DFT results

Q: What does MS1 give for Hf₂Rh [P3̄m1, No. 164]?
A: The average DOS within approximately ±0.2 eV of the Fermi level is 1.319 states/eV per atom.

Q: What does TASK give for AgSiF₆ [P1̄, No. 2]?
A: The average DOS within approximately ±0.2 eV of the Fermi level is 0.678 states/eV per atom.

Q: What does HSE06 give for Lu2In2S [R-3m]?
A: The average DOS within approximately ±0.2 eV of the Fermi level is 0.443 states/eV per atom.

Task: estimate the rev-vdW-DF2 result for Hf₂PtSSe₅ [P3m1, No. 156] (P = 4 GPa).
Answer: average DOS within approximately ±0.2 eV of the Fermi level 0.106 states/eV per atom

Q: What does LDA give for Ti6Si2C [P4/mmm]?
A: The average DOS within approximately ±0.2 eV of the Fermi level is 1.132 states/eV per atom.

Q: What does r2SCAN+D3(BJ)-ATM give for TaNb₂Si₂C₅ [P3m1, No. 156]?
A: The average DOS within approximately ±0.2 eV of the Fermi level is 0.298 states/eV per atom.

Q: What does mBEEF give for cobaltous sulfide [P6₃/mmc, No. 194] (in the TaS lattice)?
A: The average DOS within approximately ±0.2 eV of the Fermi level is 0.454 states/eV per atom, the mean Fermi velocity ⟨vF⟩ is 2.858 10⁵ m/s, the spin polarization near the Fermi level is 86.34 % and the largest atomic spin magnetic moment is 1.261 μB.

Q: What does PBEsol give for BaMgAgGe₂ [I4̄m2, No. 119]?
A: The average DOS within approximately ±0.2 eV of the Fermi level is 0.264 states/eV per atom, the modulus of rigidity (Hill average) is 39.11 GPa, the E_Hill is 95.58 GPa, the elastic stiffness c11 is 105.8 GPa, the elastic stiffness c12 is 29.32 GPa and the elastic stiffness c13 is 38.01 GPa.

Task: estimate the PBEsol result for Pt5Pb [Cmmm].
Answer: average DOS within approximately ±0.2 eV of the Fermi level 0.946 states/eV per atom, modulus of rigidity (Hill average) 43.17 GPa, E_Hill 121.7 GPa, Hill-averaged Poisson ratio 0.410, polycrystalline P-wave velocity 3.741 km s⁻¹ and S-wave velocity of the polycrystalline material 1.463 km s⁻¹

Task: estimate the r²SCAN result for La₃AuZn₂ [P4/mmm, No. 123].
Answer: average DOS within approximately ±0.2 eV of the Fermi level 0.910 states/eV per atom, free-carrier plasma energy averaged over all directions 4.056 eV, intraband plasma energy for polarisation parallel to the basal plane 4.310 eV, c-axis unscreened plasma energy 3.494 eV, directionally averaged resistivity–mean free path product 17.12 10⁻¹⁶ Ω m² and ab-plane ρ × λ 15.31 10⁻¹⁶ Ω m²

Task: estimate the LDA result for Cu₂ZnPbTe₄ [I4̄2m, No. 121] (in the Cu₂ZnGeTe₄ lattice).
Answer: average DOS within approximately ±0.2 eV of the Fermi level 0.256 states/eV per atom

Task: estimate the HISS result for B19 MoRh [Pmma] (-1.2% uniaxial strain along [010]).
Answer: average DOS within approximately ±0.2 eV of the Fermi level 0.593 states/eV per atom, mean Fermi velocity ⟨vF⟩ 6.613 10⁵ m/s, strain energy Es 3.489 meV/atom and σ_uniaxial (tensile > 0) -6.413 GPa